Compound  Space group  Functional  Result  observed
RhAsS  No. 198  HSE06  theoretical bandgap energy 1.95 eV  RhAsS (phase not stated): band gap 1.2 eV
Mg₃WN₄  No. 31  r²SCAN  crystal density 5.05 g cm⁻³; energy above the convex hull of competing phases -153 meV/atom; cohesive energy 5.11 eV atom⁻¹  -